Simulation summary

When a neutral Li interstitial in Ge2Si3 (R3m) (40-atom cell, Si-rich) is calculated with DFT (PBEsol) (remark: doubtful: it includes the strain energy of another functional's geometry), the E_f is 0.04 eV.

We ran HSEsol on Ga5AlN6 (#8) and found that its theoretical largest energy gap near the Fermi level is 3.235 eV and its theoretical energy separation between the highest filled and lowest empty states is 3.235 eV.

When the wurtzite SiC(10-10) surface (8.0 Å film, hydrogen-capped) is calculated with optB88-vdW (remark: doubtful: it includes the strain energy of another functional's geometry), the surface energy referenced to the bulk and molecular H2 is 0.087 J m-2.

When a neutral Se antisite on the S site (site 1 of 4) in ordered SnSSe0.5Te0.5 (#156) (36-atom cell, from the pure elements) is calculated with SevenNet-l3i5 (machine-learned potential) (remark: doubtful: it includes the strain energy of another functional's geometry), the E_f is 0.08 eV.

When Si3GeC2O2S2 (P1) is calculated with GW (G₀W₀@PBE), the theoretical band gap is 3.59 eV.

When ScGaP2O8 (#81) is calculated with SevenNet-l3i5 (machine-learned potential), the θD from elastic constants is 307.6 K.

When an O dopant on a H site (2-fold site) in K2MgH4 (#139) (under +3.6% of biaxial strain in the (001) plane, 2.78% O) is calculated with DFT (PBEsol), the cell length a is 4.135 Å, the lattice parameter c is 13.17 Å, the average bond length at the dopant site (2 nearest neighbors) is 1.953 Å and the ΔV/V (per-atom volumes) is 0.000 %.

When the (11-20) surface of ScAlO3 (R-3) (7.6 Å film) is calculated with DFT (PBE), the IP is 6.33 eV.

We ran r2SCAN+D3(BJ) on a neutral H vacancy in AlH3 (Fd-3m) (64-atom cell) (remark: doubtful) and found that its total magnetization of the cell is 1 Bohr magnetons.

We ran DFT (LDA) on the rock salt TiN(001) surface (12.8 Å film) and found that its density of electronic states g(E) within roughly 0.2 eV on either side of the Fermi level is 0.370 states/eV per atom.

When vacancy-ordered double perovskite Cs2SnCl6 (Fm-3m) is calculated with DFT (r2SCAN), the formation energy from the elements is -1.80 eV/atom.

We ran DFT (LDA) on the AuCu3-type YIn3(111) surface (#221) (5.3 Å film) and found that its work function Φ is 3.78 eV.

We ran DFT (PBE) on the (100) surface of ScGaO3 (Pnma) (5.4 Å film) and found that its IP is 5.86 eV.

When Ta substituting for Nb in NbW2CN2 (P3m1) (1 in 4) is calculated with r2SCAN+rVV10 (remark: doubtful: it includes the strain energy of another functional's geometry), the energy of substitution is -0.12 eV.

When the MgZn2Se3(010) surface (#44) (18.3 Å film) is calculated with DFT (r2SCAN), the specific surface energy is 0.42 J m-2.

We ran DFT (LDA) on a sheet of ZnGeBr6 (R3) (2 layers) and found that its conduction band minimum below the vacuum level is 5.81 eV.